Q: What does SevenNet-0 (machine-learned potential) give for a sheet of Sn2SSe2Te [Pm] (1 layer) (remark: doubtful: it includes the strain energy of another functional's geometry)?
A: The formation energy is -0.3 eV/atom.

Task: estimate the WC result for pseudocubic cadmium indium selenide.
Answer: formation energy -0.5 eV/atom

Q: What does PET-OMAD-S (machine-learned potential) give for TiTaCN [R3m]?
A: The formation energy is -1.3 eV/atom.

Q: What does PBEsol give for ZrTiSi2 [Pmn21]?
A: The formation energy is -0.9 eV/atom.

Q: What does r2SCAN give for rhombohedral AlBiO3 (remark: doubtful: it includes the strain energy of another functional's geometry)?
A: The formation energy is -2.3 eV/atom.

Task: estimate the PBE result for Hg3O2Cl2 [P2_1/c] (remark: doubtful).
Answer: formation energy -0.4 eV/atom

Q: What does PET-OMat-S (machine-learned potential) give for Ga2InPAs2 [Imm2]?
A: The formation energy is -0.3 eV/atom.

Task: estimate the PBE result for NbVO4 [P-42_1m].
Answer: formation energy -2.5 eV/atom

Q: What does PBEsol give for InSc3Y2N6 [C2/m]?
A: The formation energy is -1.6 eV/atom.

Task: estimate the LDA result for ScIn2AlO6 [R3] (remark: doubtful: it includes the strain energy of another functional's geometry).
Answer: formation energy -2.7 eV/atom

Q: What does revTPSS give for lithium aluminate [P4_12_12] (remark: doubtful: it includes the strain energy of another functional's geometry)?
A: The formation energy is -2.8 eV/atom.
When it is measured, the formation enthalpy is -1188.7 kJ/mol (γ, 298.15 K, solution calorimetry).

Task: estimate the SevenNet-l3i5+D3(BJ) (machine-learned potential) result for H8AsPF2 [Cm].
Answer: formation energy -0.4 eV/atom

Task: estimate the PET-OMat-S (machine-learned potential) result for ScYN2 [P4/mmm].
Answer: formation energy -1.8 eV/atom

Task: estimate the LDA result for a sheet of germanium telluride [Ibam] (1L) (remark: doubtful: it includes the strain energy of another functional's geometry).
Answer: formation energy 0.1 eV/atom

Q: What does PET-OMat-S (machine-learned potential) give for SnGeSiN4 [P2_1/m]?
A: The formation energy is -0.3 eV/atom.

Q: What does rev-vdW-DF2 give for PdCs2I2Br4 [I4/mmm]?
A: The formation energy is -1.3 eV/atom.

Q: What does LDA give for disilicon dinitride oxide [Cmc2_1]?
A: The formation energy is -2.0 eV/atom.
In experiments on it, the formation enthalpy is -887.5 kJ/mol (sinoite, 298.15 K).

Task: estimate the LDA result for ordered Ga0.8Al0.2Sb [Imm2].
Answer: formation energy -0.2 eV/atom

Q: What does TPSS give for ordered Ga0.2Al0.8Sb [R3m] (remark: doubtful: it includes the strain energy of another functional's geometry)?
A: The formation energy is -0.1 eV/atom.

Q: What does AM05 give for Hg3Ru9BC2 [P-3m1] (remark: doubtful: it includes the strain energy of another functional's geometry)?
A: The formation energy is 0.2 eV/atom.

Q: What does optB88-vdW give for VTiO4 [Pc] (remark: doubtful: it includes the strain energy of another functional's geometry)?
A: The formation energy is -3.1 eV/atom.

Task: estimate the LDA result for CdI2-type hafnium disulfide.
Answer: formation energy -1.7 eV/atom

Task: estimate the PBEsol result for ZrSiC2 [R3m].
Answer: formation energy 0.0 eV/atom

Task: estimate the PBEsol result for ordered W0.5Mo0.5Te2 [Pmma] (remark: doubtful: it includes the strain energy of another functional's geometry).
Answer: formation energy -0.1 eV/atom